Calculated properties

When the etch step (*Si)3Si• + PF5(g) → (*Si)3SiF + PF4(g) (the dangling bond taking F from PF5) on mono-F-terminated Si(111), one F per top-layer Si (1.15 nm² cell) is calculated with HSE06-D3(BJ)//r2SCAN+rVV10 with a ωB97M-V cluster correction (remark: not checked against measurements), the E_des(product) is 0.18 eV.
We ran rev-vdW-DF2//r2SCAN+rVV10 on the reaction O-Zr(NEt2)3* + H2O → O-Zr(NEt2)2(OH)* + HNEt2 (co-reactant's ligand exchange; following O-H* + Zr(NEt2)4 → O-Zr(NEt2)3* + HNEt2; the grafted Zr is bonded to two O of the surface) on hydroxylated m-ZrO2(-111) (4.5 bridging OH nm⁻²) (1.33 nm² cell) (remark: r2SCAN+rVV10 missed its lab check on barriers; the barrier may be largely the molecule's release from another site) and found that its activation energy from the adsorbed state is 1.24 eV and its energy of the activated complex with the isolated reactants taken as zero is 0.09 eV.
When vacancy-mediated Ca diffusion in cubic Ni3Si (space group Pm-3m) (on Ni's site, paired with a vacancy of Ni) is calculated with r²SCAN (remark: not checked against measurements; the host rearranges differently round the pair and the lone vacancy; in the lowest pair an atom of Si has filled the Ni vacancy and left its own site empty), the impurity–vacancy binding energy (positive if attractive) is 1.51 eV.
We ran r²SCAN on Pt_i migration in hexagonal WC (space group P-6m2) and found that its net atomic charge of Pt from Bader analysis, lowest-energy state is -0.78 e, its Pt magnetic moment in the lowest-energy configuration is 0 μ_B, its ΔV_rel (ground state) is 21.1 Å³, its shortest Pt-C distance in the lowest-energy state is 1.99 Å and its shortest Pt-W distance in the lowest-energy state is 2.37 Å.
When the etch step (*N)2Si(OH)2 + H2O(g) + H2O(g) → (*N)Si(OH)3 + *NH + H2O(g) (H2O breaking the Si-N back bond, with a second H2O as the proton's relay; once the site has reacted with 1 H2O) on β-Si3N4(10-10) with surface group densities of 4.5 nm⁻² for NH2 and 4.5 nm⁻² for NH (1.32 nm² cell) is calculated with rev-vdW-DF2//r2SCAN+rVV10 (remark: not checked against measurements), the coadsorption energy E_coads of both reactant molecules (negative = bound) is -1.36 eV, the E_rxn (non-interacting products minus non-interacting reactants) is -0.12 eV, the energy of reaction for the most favourable site examined, with reactants and products at infinite separation is -0.40 eV and the E(adsorbed products) − E(separated reactants) is -0.59 eV.
We ran HSE on Be on Si's site next to vanadium (V, which isn't a vacancy) on Si's site in 4H-SiC (space group P63mc) (4H polytype, charge -2, spin 1/2, on the hexagonal site of Si and the quasi-cubic site of Si, about Cs symmetry, nucleus: V with 4 C at 1.85 to 2.09 Å, part of the defect and with the most spin) (remark: transition-metal guests' couplings missed their lab check; the orbital term is left out, and may be large) and found that its A_iso(⁵¹V) is -88.4 MHz and its axial anisotropy (A∥ − A_iso)/2 of the ⁵¹V hyperfine tensor is -93.6 MHz.
We ran HSE on an O vacancy decorated with NH near the interface of amorphous HfO2 on amorphous Al2O3 (0.1 Å into the amorphous Al2O3 from interface 1) (remark: one site in one model; this method missed its lab check) and found that its isotropic hyperfine coupling constant A_iso of the 27Al nucleus with the most spin density, charge state -1 is 268.3 MHz.
When an As vacancy near the interface of Al2O3 on In-terminated InAs(001) (8.2 Å into the InAs from interface 2, the lower cation-terminated (001) face of InAs against Al2O3, at a site bonded to 4 In) is calculated with HSE (remark: one site in one model; a charge may be bound only by the small cell; this method missed its lab check), the effective correlation energy U_eff at charge state -1 is 0.65 eV.
When a Ga atom (bonded to 4 O; 3.36 Å from the defect) at an O vacancy holding one H (charge +1; as H on metal; the missing O was bonded to 3 Ga; nearest metals Ga at 1.8 Å, Ga at 1.9 Å, Ga at 2.8 Å, Ga at 3.5 Å and Ga at 3.7 Å) in a-Ga-Zn-O (cation ratio Ga:Zn = 2:1) is calculated with HSE06 on r2SCAN geometries (remark: such values missed their lab check; a learned potential made the glass; includes a lasting rearrangement of the glass), the ⁷¹Ga C_Q is 15.0 MHz.
We ran r2SCAN on r2SCAN+rVV10 geometries on the reaction Si-O + H2 → Si-H + H-O of one molecule with one Si-O bond in a-Hf2Si2O5N2 (at one 1.63 Å bond picked for a low product, with the attacked Si bonded to 1 O and 3 N, and the leaving O to 1 Si and 2 Hf at angles of 123° and 126° to the bond) (remark: not checked against measurements; a learned potential made the glass; the search is unsure in glasses with a metal) and found that its reactant complex energy with respect to the isolated molecule and the empty glass is -0.10 eV.
When an O atom (bonded to 2 Ga and 1 Zn at 1.87 to 1.96 Å) in a-Ga-Zn-O (cation ratio Ga:Zn = 5:1) (defect-free, quenched sample 5) is calculated with r²SCAN (remark: such values missed their lab check; a learned potential made the glass; the sign means little, as η is near 1), the ¹⁷O quadrupolar coupling constant C_Q is -3.73 MHz and the asymmetry parameter of the nuclear quadrupole interaction is 0.94.
When the point defect Cr_Al in tetragonal TiAlN2 (space group I41/amd) (an ordered alloy) is calculated with optB86b-vdW on r2SCAN geometries, the Cr site moment, m(Cr) is 1.37 μ_B.
We ran r2SCAN+rVV10 on Al/Ta co-doped tetragonal Hf0.5Zr0.5O2 (P42/nmc) with 6.25% Al and 6.25% Ta on the cation sites (clamped to the polar phase's (001) plane at 0% biaxial strain, in its own lowest orientation, one quasi-random Hf14Zr14Al2Ta2O64 cell) (remark: the tetragonal cell is distorted, and is tetragonal only on average) and found that its ECN of Al is 4.0, its average bond length of Al is 1.802 Å, its ECN of Hf is 6.3, its average bond length of Hf is 2.118 Å, its ECN of Zr is 6.3 and its average bond length of Zr is 2.130 Å.
We ran r²SCAN on the As_Ge-Bi_Ge complex in Ge (at the measured lattice, charge 0, atom: Bi with 3 Ge at 2.71 Å and 1 As at 3.30 Å, part of the defect) and found that its ground-state Bader charge of Bi is 0.18 e.
We ran LAK with a full core hole on r2SCAN geometries on a random O atom in amorphous mixed oxide of indium, gallium and zinc in the atomic proportions 2:1:3 (defect-free) (remark: such values missed their lab check; a learned potential made the glass) and found that its spectral center of mass of the oxygen K-edge XAS within 528–548 eV, after 1 eV broadening and alignment to the measured ZnO peak, mean over 56 sites is 538.42 eV, its min E_centroid across 56 sites for O K-edge XAS (528–548 eV, 1 eV broadening, calibrated on the measured ZnO peak) is 537.79 eV, its O K-edge XANES centroid energy (max. of 56 sites, range 528–548 eV, broadening 1 eV, calibrated to the expt. ZnO peak) is 539.09 eV, its site-to-site variation (1σ) in the O K-edge XAS centroid energy across 56 sites is 0.28 eV, its normalized first moment of the O K-edge XAS (528 to 548 eV, 1 eV broadening, aligned to the measured ZnO peak), averaged across the 3 sites with bonds to 1 Ga and 2 Zn is 538.62 eV and its normalized first moment of the O K-edge XAS (528 to 548 eV, 1 eV broadening, aligned to the measured ZnO peak), averaged across the 3 sites with bonds to 1 Ga and 3 Zn is 538.38 eV.
We ran GGA-PBEsol on the band of the symmetric Si-C stretch of CH3 bonded to Si (one mode per cell) at the reacting site after the step O-H* + SiMe3(NMe2) → O-SiMe3* + HNMe2 on hydroxylated (1-102) face of α-Al2O3 with 4.1 singly coordinated and 4.1 multiply coordinated OH groups per nm² (1.2 nm² cell) (remark: such values missed their lab check in r2SCAN+rVV10; the product may have lower forms) and found that its harmonic normal-mode frequency is 619 cm^-1.
We ran r2SCAN+rVV10//rev-vdW-DF2 on MoH2(EtCp)2 adsorbed on Mo(110) precovered with 9.1 NH per nm² (1.75 nm² cell) (remark: the same calculation in rev-vdW-DF2 missed its lab check on clean surfaces; the layer rearranges into a higher form than its reference, and a lower one may exist; an adsorbate's ring lies on the surface, and has nearly left its metal; the layer has a lower arrangement that the search missed) and found that its adsorption energy E_ads (negative = bound) is -2.82 eV.
We ran ωB97X-D3(BJ) on the gas-phase abstraction WCl5 + GeH3 → WCl4 + GeH3Cl and found that its ΔrS(298 K, 1 bar) is 7.6 J/(mol K) and its ΔZPE of reaction is 7.1 kJ/mol.
We ran PW6B95-D3(BJ)//ωB97X-D3(BJ) on the gas-phase abstraction Si(CH3)3(N(CH3)2) + Br → Si(CH2)(CH3)2(N(CH3)2) + HBr and found that its enthalpy of reaction at 298 K is 58.4 kJ/mol.
When the gas-phase conversion of RuHF4 to RuH2F3 via protonolysis by H2 with release of HF is calculated with r2SCAN-D4//ωB97X-D3(BJ) (remark: the same calculation in ωB97M-V missed its lab check on activation energies; spin-contaminated), the ΔH‡(298 K) relative to separated reactants on the doublet surface is 186.8 kJ/mol.
When an O atom (bonded to 2 In and 1 Ga; to 1 In and 2 Ga without the defect; 2.35 Å from the defect) at an O vacancy (charge +2; the missing O was bonded to 3 In and 1 Ga; nearest metals Ga at 1.8 Å, In at 2.1 Å, In at 2.1 Å, In at 2.6 Å and Ga at 3.8 Å) in amorphous In-Ga oxide (In:Ga = 2:1) is calculated with r²SCAN (remark: not checked against measurements; a learned potential made the glass; includes a lasting rearrangement of the glass; without the cell's charged background, about 0.2 eV higher per unit of positive charge; with the core hole its sign may differ), the ΔEB(O 1s, initial state) with respect to the pristine-film O average is 0.21 eV and the initial-state contribution to the O 1s binding energy shift, referenced to the same atom with no defect present is 0.51 eV.
When the band of the P-Si stretch of Si bonded to three C and P (one mode per cell) at the reacting site after the step SiMe3(NMe2) → SiMe3* + NMe2* on clean InP(110) (1.5 nm² cell) is calculated with rev-vdW-DF2 (remark: the product may have lower forms), the harmonic normal-mode frequency is 410 cm^-1.
When a surface Hf atom (bonded to 6 O and H; 1.2 Å below the adsorbate-free surface's top heavy atom) beside intact adsorbed Si2H6 on clean monoclinic HfO2(001) slab (coverage 0.95 per nm²) is calculated with r2SCAN ΔSCF on r2SCAN+rVV10 geometries (remark: its lab check passed, but had no case like this; the surface is metastable, as it has a lower form; at best metastable, as a reacted form is lower; a bond of the surface opens; less sure for a transition metal in a compound), the Hf 4f7/2 relative binding energy (substrate line set to zero) is 0.01 eV, the Hf 4f7/2 CLS in the initial-state approximation, relative to the substrate peak is -0.05 eV and the Hf 4f7/2 core-level shift from the substrate line (final-state part only) is 0.06 eV.
We ran B3LYP-D4/C-PCM on Hf-N bond breaking by aqueous H3PO4 etchant on surface-oxidized Hf nitride (surface cluster model Hf(OH)3-NHHf(OH)3) (3 further explicit waters, etchant at 1 mol/L, a path on which the metal first binds the new group) (remark: this method missed its lab check; another path, with a much lower barrier, may be taken instead; rough, as its top isn't a saddle; the metal has fewer neighbors than in many solids, so may react far more easily than its film; the metal may hold too few waters; ωB97M-V's barriers on metals are below measured ones; forms with a further bridge, which can be much lower, were left out) and found that its Gibbs free energy rise ΔG (25 °C, between the two barrier-defining points of ωB97M-V) is 61.8 kJ/mol.